DFT results

Calculations on Nb₂Ta₄AsPC₄ [Cm] with r2SCAN meta-GGA yield an average bond length from P to its 5 closest atoms of 2.544 Å and an average bond length from As to its 5 closest atoms of 2.642 Å.